Relaxed structures from a DFT study of these cases:
- the reaction Zr(OiPr)3* + F* + iPrOH(g) → Zr(OiPr)4* + HF(g) at a top Zr atom (originally bonded to 6 F) on β-ZrF4(100)
- the reaction Zr(OiPr)4* → Zr vacancy + Zr(OiPr)4(g) at a top Zr atom (originally bonded to 6 F) on β-ZrF4(100)
- the reaction Zr* + 4 F* → Zr vacancy + ZrF4(g) at a top Zr atom (originally bonded to 6 F) on β-ZrF4(100)
- the reaction Zr* + 4 F* + 4 iPrOH(g) → Zr vacancy + Zr(OiPr)4(g) + 4 HF(g) at a top Zr atom (originally bonded to 6 F) on β-ZrF4(100)
- the etch reaction ZrF4(s) + 4 iPrOH(g) → Zr(OiPr)4(g) + 4 HF(g) of bulk ZrF4 (C2/c)
- a top Zr atom (originally bonded to 6 F) carrying 3 OiPr (the surface has 3 F fewer) on β-ZrF4(100)
- a top Zr atom (originally bonded to 6 F) carrying 4 OiPr (the surface has 4 F fewer) on β-ZrF4(100)

They can include metastable forms and reference structures, such as a clean host or a free molecule. Learned potentials proposed many of the starting structures, and made any amorphous part.

A slab (C12F124H28O4Zr32), relaxed in r2SCAN+rVV10 with the first 54 atoms held:
200
Lattice="12.5928 0 0 3.1541 12.1914 0 0 0 32.5" pbc="T T F"
F 8.293 0.229 6.013
F 3.203 1.425 6
F 3.574 6.325 6.014
F 11.076 7.521 6
F 10.513 4.226 6.604
F 6.764 6.041 6.618
F 5.794 10.322 6.604
F 14.638 12.137 6.617
F 1.495 4.386 6.896
F 9.369 10.482 6.896
F 5.878 0.895 7.079
F 13.751 6.991 7.079
F 4.005 3.724 7.285
F 11.879 9.819 7.285
Zr 4.113 1.719 7.613
Zr 2.83 5.574 7.57
Zr 11.987 7.815 7.613
Zr 10.704 11.67 7.57
F 10.845 2.102 8.087
F 6.126 8.197 8.088
F 8.74 5.354 8.188
F 4.021 11.45 8.188
F 11.486 5.972 8.32
F 6.767 12.068 8.32
F 4.787 5.819 8.4
F 12.66 11.915 8.4
Zr 11.532 0.152 8.48
Zr 10.416 4.125 8.471
Zr 6.812 6.248 8.48
Zr 5.697 10.221 8.471
F 7.436 0.999 9.049
F 2.662 2.151 9
F 2.717 7.094 9.049
F 10.536 8.247 9.001
F 0.376 1.393 9.327
F 5.309 2.244 9.284
F 8.855 3.015 9.265
F 12.305 3.808 9.312
F 6.688 4.335 9.289
F 8.249 7.488 9.327
F 13.182 8.34 9.285
F 4.135 9.111 9.265
F 7.586 9.904 9.312
F 14.561 10.431 9.289
F 2.225 4.56 9.396
F 10.1 10.656 9.396
F 10.72 0.757 10.428
Zr 7.088 2.545 10.386
Zr 1.327 2.974 10.4
F 10.132 5.055 10.414
F 6.001 6.853 10.428
Zr 2.369 8.641 10.386
Zr 9.201 9.069 10.4
F 5.413 11.15 10.414
F 6.197 0.956 11.435
F 1.815 1.175 11.429
F 9.713 7.305 11.45
F 8.639 1.641 11.494
F 12.276 2.455 11.547
F 3.09 3.289 11.499
F 8.024 4.049 11.467
F 13.378 4.637 11.539
F 14.112 7.065 11.462
F 3.925 7.742 11.526
F 7.555 8.565 11.55
F 10.981 9.474 11.487
F 13.495 9.615 11.528
F 3.309 10.142 11.478
F 8.712 10.756 11.533
F 5.618 3.467 11.576
Zr 9.384 5.386 12.329
F 7.504 6.197 12.342
F 12.205 0.087 12.393
Zr 10.614 1.476 12.374
F 10.297 3.5 12.366
Zr 5.881 7.556 12.361
F 5.566 9.573 12.393
Zr 4.667 11.487 12.358
F 11.388 5.707 12.731
F 5.103 5.701 12.794
F 6.689 11.771 12.766
F 12.967 11.801 12.798
F 2.706 5.17 13.023
F 12.546 7.909 13.128
F 4.583 1.773 13.198
Zr 4.274 3.811 13.188
Zr 13.389 5.96 13.176
Zr 12.2 9.922 13.152
F 10.581 11.286 13.217
Zr 8.697 12.103 13.159
F 1.542 0.672 13.923
F 6.897 1.343 13.902
F 9.404 6.734 13.948
F 10.563 8.903 13.945
F 8.351 10.13 13.924
F 9.318 1.85 13.993
F 11.827 1.938 14.035
F 8.644 4.338 14.036
F 7.092 7.968 14.026
F 14.157 9.721 14.022
F 2.684 2.862 14.132
F 6.181 3.688 14.102
F 13.135 4.135 14.118
F 2.159 7.187 14.132
F 4.608 7.915 14.083
F 3.965 10.419 14.079
Zr 8.882 8.442 15.006
Zr 7.807 2.761 15.131
F 4.11 4.687 15.111
F 12.549 6.375 15.072
Zr 3.069 8.802 15.123
F 4.952 0.122 15.17
Zr 0.945 2.229 15.219
F 12.121 10.592 15.158
F 8.151 0.837 16.042
F 9.803 10.142 16.03
F 8.037 6.845 16.105
F 0.27 0.731 16.182
F 2.743 1.284 16.239
F 6.08 2.227 16.235
F 10.43 7.69 16.24
F 13.873 8.421 16.239
F 9.465 3.05 16.326
F 3.563 7.063 16.319
F 7.519 9.254 16.313
F 1.894 3.753 16.395
F 7.338 4.372 16.417
F 12.079 3.119 16.465
F 3.7 9.714 16.656
Zr 3.322 5.115 17.046
Zr 12.309 7.218 17.019
Zr 11.267 11.215 17.045
Zr 4.56 1.117 17.085
F 11.318 5.413 17.16
F 14.031 6.041 17.238
F 13.201 11.873 17.211
F 4.125 3.173 17.347
F 5.358 5.545 17.376
F 6.332 0.041 17.509
F 11.911 9.323 17.503
F 7.046 11.306 17.629
Zr 7.323 5.96 17.852
Zr 10.731 3.48 18.043
F 6.265 7.866 18.039
H 1.199 2.167 18.097
F 9.034 4.9 18.228
H 4.077 11.897 18.316
Zr 7.587 9.45 18.402
F 8.571 7.579 18.525
H 7.084 3.359 18.605
F 9.441 9.989 18.63
O 11.877 1.778 18.748
H 14.44 8.76 18.718
F 3.24 5.156 18.935
F 12.283 7.161 18.901
F 4.354 1.221 18.972
H 6.728 1.674 18.961
C 0.726 1.753 18.991
O 9.404 2.2 18.988
H 4.174 9.529 19.011
F 11.616 11.694 19.019
C 1.174 0.322 19.18
Zr 10.528 0.234 19.336
H 2.252 0.294 19.338
C 7.049 2.614 19.397
O 14.413 10.667 19.406
F 11.363 4.409 19.569
C 14.719 9.302 19.632
F 6.859 5.702 19.673
C 3.617 9.132 19.857
C 8.402 2.413 20.036
H 13.46 3.668 20.023
H 3.86 8.073 19.965
H 6.306 2.925 20.131
F 6.794 9.827 20.074
H 3.869 12.086 20.076
C 1.083 2.615 20.187
H 2.152 2.51 20.383
H 8.356 1.474 20.594
H 8.852 4.48 20.559
H 12.836 8.971 20.637
C 13.898 8.784 20.798
H 3.934 9.652 20.764
H 14.036 7.707 20.907
C 8.834 3.49 21.008
H 13.123 2.282 21.068
O 10.486 0.568 21.214
H 9.826 3.265 21.402
H 14.214 9.273 21.721
H 8.126 3.512 21.839
C 10.501 0.483 22.625
H 8.381 0.078 22.737
H 12.659 0.539 22.735
H 12.557 10.823 22.704
H 15.124 11.1 22.683
H 10.395 1.506 23.01
C 12.474 11.841 23.091
C 14.988 12.107 23.082
H 12.443 11.798 24.181
H 15.029 12.057 24.172

A slab (C12F124H28O4Zr32), relaxed in r2SCAN+rVV10 with the first 54 atoms held:
200
Lattice="12.5928 0 0 3.1541 12.1914 0 0 0 32.5" pbc="T T F"
F 8.293 0.229 6.013
F 3.203 1.425 6
F 3.574 6.325 6.014
F 11.076 7.521 6
F 10.513 4.226 6.604
F 6.764 6.041 6.618
F 5.794 10.322 6.604
F 14.638 12.137 6.617
F 1.495 4.386 6.896
F 9.369 10.482 6.896
F 5.878 0.895 7.079
F 13.751 6.991 7.079
F 4.005 3.724 7.285
F 11.879 9.819 7.285
Zr 4.113 1.719 7.613
Zr 2.83 5.574 7.57
Zr 11.987 7.815 7.613
Zr 10.704 11.67 7.57
F 10.845 2.102 8.087
F 6.126 8.197 8.088
F 8.74 5.354 8.188
F 4.021 11.45 8.188
F 11.486 5.972 8.32
F 6.767 12.068 8.32
F 4.787 5.819 8.4
F 12.66 11.915 8.4
Zr 11.532 0.152 8.48
Zr 10.416 4.125 8.471
Zr 6.812 6.248 8.48
Zr 5.697 10.221 8.471
F 7.436 0.999 9.049
F 2.662 2.151 9
F 2.717 7.094 9.049
F 10.536 8.247 9.001
F 0.376 1.393 9.327
F 5.309 2.244 9.284
F 8.855 3.015 9.265
F 12.305 3.808 9.312
F 6.688 4.335 9.289
F 8.249 7.488 9.327
F 13.182 8.34 9.285
F 4.135 9.111 9.265
F 7.586 9.904 9.312
F 14.561 10.431 9.289
F 2.225 4.56 9.396
F 10.1 10.656 9.396
F 10.72 0.757 10.428
Zr 7.088 2.545 10.386
Zr 1.327 2.974 10.4
F 10.132 5.055 10.414
F 6.001 6.853 10.428
Zr 2.369 8.641 10.386
Zr 9.201 9.069 10.4
F 5.413 11.15 10.414
F 6.188 0.956 11.433
F 1.817 1.175 11.432
F 9.715 7.305 11.444
F 8.637 1.64 11.493
F 12.275 2.452 11.545
F 3.1 3.288 11.483
F 8.024 4.051 11.465
F 14.121 7.061 11.452
F 3.927 7.744 11.527
F 7.554 8.567 11.544
F 10.967 9.473 11.507
F 13.49 9.628 11.517
F 3.308 10.143 11.479
F 8.713 10.757 11.535
F 5.623 3.456 11.589
F 13.374 4.625 11.552
Zr 9.385 5.391 12.325
F 7.506 6.201 12.343
F 12.204 0.088 12.395
Zr 10.617 1.479 12.373
F 10.296 3.503 12.364
Zr 5.882 7.554 12.363
F 5.565 9.572 12.394
Zr 4.668 11.485 12.362
F 11.384 5.703 12.73
F 5.106 5.695 12.798
F 6.695 11.762 12.786
F 12.97 11.804 12.803
F 2.705 5.179 13.001
F 12.541 7.907 13.075
Zr 12.209 9.919 13.148
F 4.571 1.769 13.228
Zr 4.259 3.808 13.184
Zr 13.385 5.964 13.178
F 10.59 11.287 13.23
Zr 8.706 12.105 13.158
F 1.533 0.659 13.924
F 6.906 1.367 13.878
F 9.41 6.758 13.939
F 8.393 10.121 13.929
F 9.328 1.866 13.987
F 11.836 1.948 14.04
F 8.635 4.357 14.033
F 7.099 7.986 14.017
F 10.618 8.907 14.029
F 14.152 9.703 14.022
F 2.629 2.876 14.086
F 6.16 3.694 14.126
F 2.154 7.185 14.131
F 4.611 7.903 14.085
F 3.955 10.408 14.077
F 13.125 4.18 14.177
Zr 8.886 8.44 15.03
Zr 7.81 2.775 15.124
F 4.062 4.663 15.104
F 12.518 6.444 15.053
Zr 3.079 8.789 15.129
F 5.025 0.102 15.178
Zr 0.941 2.213 15.241
F 12.154 10.632 15.16
F 8.173 0.847 16.005
F 2.807 1.288 16.144
F 7.997 6.846 16.079
F 9.803 10.106 16.105
F 0.311 0.699 16.2
F 6.119 2.216 16.268
F 9.466 3.08 16.315
F 3.552 7.039 16.308
F 10.389 7.649 16.292
F 13.889 8.429 16.25
F 7.486 9.269 16.307
F 1.871 3.697 16.447
F 7.322 4.361 16.433
F 12.057 3.047 16.528
F 3.775 9.675 16.652
Zr 3.297 5.093 17.044
Zr 12.304 7.224 17.022
Zr 11.307 11.235 17.004
Zr 4.586 1.109 17.079
F 11.356 5.396 17.142
F 14.015 6.022 17.201
F 4.12 3.154 17.337
F 5.323 5.507 17.344
F 13.207 11.972 17.277
F 6.381 0.011 17.505
F 11.903 9.321 17.462
F 6.987 11.356 17.612
Zr 7.275 5.966 17.829
F 6.16 7.828 17.979
Zr 10.692 3.518 18.069
F 9.033 4.973 18.175
H 1.867 1.778 18.326
H 1.058 0.202 18.421
Zr 7.424 9.464 18.39
F 8.454 7.609 18.523
H 14.791 8.627 18.481
F 3.213 5.129 18.932
F 12.313 7.183 18.903
F 9.194 10.022 18.858
C 1.437 1.039 19.005
F 4.546 1.241 18.969
O 11.75 1.892 18.973
O 9.241 2.273 18.957
F 11.632 11.496 19.014
H 7.504 3.359 19.078
H 3.958 10.218 19.116
Zr 10.371 0.329 19.426
H 6.892 0.977 19.487
C 2.519 8.687 19.52
O 14.741 11.054 19.495
F 11.243 4.531 19.572
F 6.79 5.628 19.632
H 2.229 0.691 19.669
H 1.102 3.721 19.722
H 3.264 7.908 19.697
C 12.942 1.694 19.816
C 8.111 2.758 19.761
C 3.112 10.055 19.793
F 6.429 9.817 19.961
H 14.251 8.501 20.165
C 7.235 1.636 20.275
C 0.81 2.978 20.466
H 12.625 1.007 20.613
H 9.137 4.501 20.586
H 6.352 2.086 20.729
C 8.61 3.609 20.914
H 7.748 1.044 21.031
H 1.693 2.751 21.068
H 12.639 3.413 21.105
C 3.578 10.2 21.23
O 10.06 0.544 21.295
H 4.019 11.183 21.404
H 9.282 3.014 21.535
H 7.759 3.926 21.517
H 4.335 9.449 21.455
H 2.735 10.065 21.911
H 11.508 10.959 22.25
H 13.151 10.398 22.593
C 9.767 0.347 22.664
H 8.982 1.069 22.934
C 12.39 11.131 22.869
H 14.959 12.132 23.233
H 11.363 1.657 23.291
C 11.009 0.643 23.486
H 12.117 10.972 23.914
H 10.791 0.552 24.551

A slab (C12F124H28O4Zr32), relaxed in r2SCAN+rVV10 with the first 54 atoms held:
200
Lattice="12.5928 0 0 3.1541 12.1914 0 0 0 32.5" pbc="T T F"
F 8.293 0.229 6.013
F 3.203 1.425 6
F 3.574 6.325 6.014
F 11.076 7.521 6
F 10.513 4.226 6.604
F 6.764 6.041 6.618
F 5.794 10.322 6.604
F 14.638 12.137 6.617
F 1.495 4.386 6.896
F 9.369 10.482 6.896
F 5.878 0.895 7.079
F 13.751 6.991 7.079
F 4.005 3.724 7.285
F 11.879 9.819 7.285
Zr 4.113 1.719 7.613
Zr 2.83 5.574 7.57
Zr 11.987 7.815 7.613
Zr 10.704 11.67 7.57
F 10.845 2.102 8.087
F 6.126 8.197 8.088
F 8.74 5.354 8.188
F 4.021 11.45 8.188
F 11.486 5.972 8.32
F 6.767 12.068 8.32
F 4.787 5.819 8.4
F 12.66 11.915 8.4
Zr 11.532 0.152 8.48
Zr 10.416 4.125 8.471
Zr 6.812 6.248 8.48
Zr 5.697 10.221 8.471
F 7.436 0.999 9.049
F 2.662 2.151 9
F 2.717 7.094 9.049
F 10.536 8.247 9.001
F 0.376 1.393 9.327
F 5.309 2.244 9.284
F 8.855 3.015 9.265
F 12.305 3.808 9.312
F 6.688 4.335 9.289
F 8.249 7.488 9.327
F 13.182 8.34 9.285
F 4.135 9.111 9.265
F 7.586 9.904 9.312
F 14.561 10.431 9.289
F 2.225 4.56 9.396
F 10.1 10.656 9.396
F 10.72 0.757 10.428
Zr 7.088 2.545 10.386
Zr 1.327 2.974 10.4
F 10.132 5.055 10.414
F 6.001 6.853 10.428
Zr 2.369 8.641 10.386
Zr 9.201 9.069 10.4
F 5.413 11.15 10.414
F 6.19 0.964 11.443
F 1.821 1.177 11.433
F 9.714 7.304 11.444
F 8.637 1.637 11.494
F 12.277 2.452 11.546
F 3.098 3.297 11.486
F 8.022 4.047 11.468
F 14.126 7.06 11.454
F 3.93 7.746 11.527
F 7.553 8.567 11.544
F 10.972 9.467 11.499
F 13.495 9.629 11.52
F 3.31 10.142 11.478
F 8.71 10.76 11.528
F 5.613 3.461 11.575
F 13.382 4.626 11.559
Zr 9.386 5.389 12.325
F 7.506 6.198 12.34
F 12.204 0.088 12.387
Zr 10.614 1.478 12.373
F 10.296 3.499 12.356
Zr 5.884 7.554 12.363
F 5.566 9.575 12.402
Zr 4.668 11.487 12.36
F 11.386 5.699 12.733
F 5.104 5.698 12.804
F 6.694 11.768 12.781
F 12.973 11.805 12.807
F 2.708 5.182 13.034
F 12.54 7.905 13.07
Zr 12.207 9.92 13.145
F 4.58 1.773 13.239
Zr 4.264 3.806 13.184
Zr 13.385 5.966 13.183
F 10.589 11.28 13.205
Zr 8.705 12.1 13.162
F 1.523 0.654 13.927
F 6.912 1.333 13.913
F 9.415 6.755 13.937
F 8.398 10.111 13.918
F 9.324 1.866 13.995
F 11.832 1.945 14.039
F 8.656 4.357 14.033
F 7.101 7.975 14.017
F 10.622 8.906 14.026
F 14.137 9.707 14.042
F 2.618 2.875 14.068
F 6.192 3.691 14.079
F 2.15 7.201 14.13
F 4.612 7.906 14.085
F 3.943 10.407 14.076
F 13.115 4.183 14.181
Zr 8.89 8.433 15.027
Zr 7.808 2.785 15.128
F 4.098 4.612 15.13
F 12.526 6.451 15.064
Zr 3.083 8.792 15.131
F 4.993 0.084 15.171
Zr 0.937 2.222 15.234
F 12.126 10.653 15.152
F 8.187 0.889 16.072
F 2.799 1.302 16.121
F 8.014 6.842 16.085
F 9.799 10.099 16.099
F 0.304 0.721 16.214
F 6.068 2.228 16.212
F 9.462 3.107 16.33
F 3.562 7.017 16.296
F 10.41 7.656 16.287
F 13.901 8.44 16.273
F 7.487 9.262 16.287
F 1.881 3.698 16.443
F 7.313 4.395 16.386
F 12.057 3.076 16.512
F 3.804 9.658 16.653
Zr 12.318 7.239 17.034
Zr 11.285 11.239 17.001
Zr 4.564 1.102 17.071
Zr 3.304 5.085 17.057
F 11.362 5.417 17.181
F 14.022 6.022 17.2
F 13.233 11.874 17.24
F 4.108 3.136 17.401
F 5.327 5.49 17.402
F 6.342 0.002 17.465
F 11.896 9.338 17.49
F 6.949 11.334 17.564
Zr 7.284 5.981 17.84
F 6.168 7.842 17.961
Zr 10.71 3.529 18.077
F 9.02 4.963 18.193
H 1.939 1.707 18.322
H 1.09 0.155 18.434
Zr 7.432 9.477 18.373
H 7.056 3.504 18.531
F 8.478 7.635 18.487
H 2.36 8.55 18.461
H 6.71 1.802 18.752
F 9.208 10.045 18.825
O 11.822 1.888 18.939
F 3.198 5.14 18.944
F 12.352 7.205 18.916
C 1.485 0.99 19.009
F 4.491 1.135 18.969
O 9.334 2.252 18.965
F 11.603 11.648 18.984
H 4.064 10.187 19.163
Zr 10.47 0.293 19.333
C 6.982 2.713 19.272
O 14.819 11.001 19.417
C 2.633 8.636 19.511
H 1.16 3.712 19.617
F 11.225 4.518 19.607
H 2.261 0.634 19.687
F 6.848 5.769 19.675
H 3.387 7.878 19.735
C 13.002 1.694 19.793
C 3.182 10.02 19.79
C 8.293 2.472 19.972
H 6.189 2.964 19.975
F 6.462 9.813 19.964
H 14.342 8.436 20.121
C 0.892 2.993 20.394
H 8.199 1.524 20.509
H 8.803 4.512 20.541
H 12.667 1.042 20.614
H 1.794 2.787 20.973
C 8.707 3.523 20.979
H 12.742 3.451 21.042
O 10.126 0.398 21.216
C 3.561 10.197 21.25
H 9.656 3.246 21.44
H 3.946 11.201 21.439
H 4.338 9.483 21.523
H 12.749 10.014 21.535
H 7.947 3.574 21.762
H 11.249 10.928 21.752
H 2.689 10.027 21.886
C 12.212 10.685 22.209
C 13.009 11.954 22.456
H 13.978 11.695 22.904
H 8.159 0.999 22.95
H 12.028 10.157 23.145
C 9.131 0.733 23.371
H 9.712 1.645 23.507
H 8.966 0.278 24.35

A slab (C12F124H28O4Zr32), relaxed in r2SCAN+rVV10 with the first 54 atoms held:
200
Lattice="12.5928 0 0 3.1541 12.1914 0 0 0 32.5" pbc="T T F"
F 8.293 0.229 6.013
F 3.203 1.425 6
F 3.574 6.325 6.014
F 11.076 7.521 6
F 10.513 4.226 6.604
F 6.764 6.041 6.618
F 5.794 10.322 6.604
F 14.638 12.137 6.617
F 1.495 4.386 6.896
F 9.369 10.482 6.896
F 5.878 0.895 7.079
F 13.751 6.991 7.079
F 4.005 3.724 7.285
F 11.879 9.819 7.285
Zr 4.113 1.719 7.613
Zr 2.83 5.574 7.57
Zr 11.987 7.815 7.613
Zr 10.704 11.67 7.57
F 10.845 2.102 8.087
F 6.126 8.197 8.088
F 8.74 5.354 8.188
F 4.021 11.45 8.188
F 11.486 5.972 8.32
F 6.767 12.068 8.32
F 4.787 5.819 8.4
F 12.66 11.915 8.4
Zr 11.532 0.152 8.48
Zr 10.416 4.125 8.471
Zr 6.812 6.248 8.48
Zr 5.697 10.221 8.471
F 7.436 0.999 9.049
F 2.662 2.151 9
F 2.717 7.094 9.049
F 10.536 8.247 9.001
F 0.376 1.393 9.327
F 5.309 2.244 9.284
F 8.855 3.015 9.265
F 12.305 3.808 9.312
F 6.688 4.335 9.289
F 8.249 7.488 9.327
F 13.182 8.34 9.285
F 4.135 9.111 9.265
F 7.586 9.904 9.312
F 14.561 10.431 9.289
F 2.225 4.56 9.396
F 10.1 10.656 9.396
F 10.72 0.757 10.428
Zr 7.088 2.545 10.386
Zr 1.327 2.974 10.4
F 10.132 5.055 10.414
F 6.001 6.853 10.428
Zr 2.369 8.641 10.386
Zr 9.201 9.069 10.4
F 5.413 11.15 10.414
F 6.193 0.958 11.441
F 1.821 1.178 11.43
F 9.713 7.302 11.439
F 8.637 1.636 11.492
F 12.274 2.454 11.543
F 3.103 3.297 11.477
F 8.024 4.048 11.468
F 14.119 7.063 11.456
F 3.927 7.746 11.525
F 7.554 8.567 11.542
F 10.964 9.466 11.518
F 13.492 9.623 11.53
F 3.306 10.146 11.472
F 8.712 10.756 11.537
F 5.622 3.46 11.583
F 13.379 4.629 11.551
Zr 9.385 5.39 12.327
F 7.506 6.199 12.344
F 12.205 0.092 12.39
Zr 10.614 1.478 12.37
F 10.293 3.5 12.362
Zr 5.884 7.556 12.364
F 5.564 9.574 12.394
Zr 4.667 11.486 12.359
F 11.384 5.702 12.732
F 5.107 5.697 12.796
F 6.696 11.759 12.784
F 12.973 11.801 12.809
F 2.706 5.184 13.013
F 12.534 7.904 13.086
F 4.578 1.771 13.227
Zr 4.264 3.809 13.179
Zr 13.385 5.966 13.179
Zr 12.206 9.92 13.16
F 10.591 11.285 13.224
Zr 8.703 12.101 13.163
F 1.538 0.659 13.916
F 6.904 1.345 13.906
F 9.416 6.768 13.931
F 8.408 10.12 13.944
F 9.32 1.858 13.988
F 11.827 1.956 14.031
F 8.649 4.355 14.042
F 7.102 7.987 14.012
F 2.624 2.872 14.055
F 6.18 3.687 14.113
F 2.146 7.192 14.141
F 4.606 7.907 14.08
F 10.628 8.916 14.067
F 14.132 9.704 14.053
F 3.937 10.408 14.062
F 13.107 4.174 14.156
Zr 8.886 8.431 15.046
Zr 7.813 2.769 15.129
F 4.085 4.646 15.099
F 12.525 6.431 15.072
Zr 3.083 8.793 15.139
F 4.995 0.106 15.175
Zr 0.937 2.227 15.217
F 12.131 10.651 15.179
F 8.176 0.856 16.046
F 8.001 6.823 16.06
F 0.288 0.706 16.152
F 2.779 1.321 16.158
F 9.779 10.075 16.166
F 6.102 2.217 16.269
F 9.487 3.063 16.316
F 3.57 7.041 16.301
F 10.398 7.617 16.3
F 13.907 8.434 16.292
F 7.453 9.247 16.291
F 1.891 3.741 16.372
F 7.352 4.339 16.44
F 12.087 3.054 16.543
F 3.849 9.684 16.623
Zr 3.316 5.102 17.04
Zr 12.316 7.217 17.034
Zr 11.291 11.235 17.026
Zr 4.564 1.111 17.081
F 11.394 5.376 17.224
F 14.034 6.029 17.214
F 5.352 5.475 17.301
F 4.106 3.154 17.365
F 13.182 11.931 17.363
F 6.346 0.006 17.51
F 11.886 9.316 17.488
F 6.946 11.354 17.545
Zr 7.286 5.964 17.822
F 6.123 7.789 17.936
H 1.567 0.66 18.036
Zr 10.692 3.467 18.078
F 9.057 4.98 18.173
Zr 7.313 9.473 18.369
H 1.299 3.19 18.549
F 8.419 7.641 18.492
H 2.201 8.404 18.832
O 11.698 1.726 18.887
F 3.27 5.19 18.927
F 12.354 7.185 18.92
H 3.735 11.697 18.915
C 1.182 0.407 19.019
F 4.441 1.205 18.972
O 9.199 2.294 18.982
H 7.447 3.366 19.027
H 3.727 9.283 18.996
F 9.015 10.067 18.996
F 11.514 11.537 19.048
Zr 10.248 0.323 19.543
C 2.931 8.789 19.547
H 6.845 1.011 19.553
C 12.986 1.559 19.6
C 1.19 2.846 19.579
F 6.771 5.659 19.621
H 2.02 0.189 19.684
C 8.058 2.812 19.748
F 11.253 4.371 19.651
O 14.324 10.862 19.789
F 6.188 9.816 19.852
H 2.193 2.654 19.964
H 3.355 7.943 20.091
H 13.327 3.64 20.164
C 7.196 1.701 20.311
H 9.03 4.62 20.501
C 14.844 9.747 20.506
H 12.711 1.326 20.636
H 12.966 8.702 20.578
H 6.316 2.158 20.767
C 8.532 3.726 20.862
H 7.725 1.142 21.085
H 2.999 10.142 21.208
C 13.714 9.086 21.273
O 10.136 0.786 21.393
H 9.225 3.181 21.499
H 7.673 4.036 21.458
H 14.094 8.247 21.859
H 13.238 9.795 21.948
H 11.359 2.866 22.403
C 10.147 1.11 22.769
H 12.27 1.439 22.934
H 9.224 1.67 22.976
C 11.342 2 23.067
H 12.424 11.427 23.385
H 14.197 11.449 23.408
C 13.299 12.038 23.608
H 11.303 2.354 24.098
H 10.126 0.1 24.669
